- amorphous In-Zn oxide (In:Zn = 1:5), Zn atom (with a share of the trapped electrons; neighbours O at 1.95, 2.02 and 2.02 Å; nearest metal In at 2.55 Å; 4.16 Å from the defect) at interstitial H (charge -1; as a hydroxyl; nearest metals Zn at 2.4 Å, Zn at 2.4 Å, Zn at 2.7 Å, Zn at 2.7 Å and Zn at 3.0 Å): r2SCAN (remark: such values missed their lab check; a learned potential made the glass; it may ionize in a larger cell; metals trap two of the electrons, and in HSE06 such forms are almost never as stable as charge +1; includes a lasting rearrangement of the glass) quadrupole coupling C_Q of ⁶⁷Zn 21.4 MHz, field-gradient asymmetry η 0.16